First-principles data

We ran WC on K3SeF (Pm-3m) (at the lattice parameters of K3TeF) and found that its mean electron effective mass is 0.29 electron masses.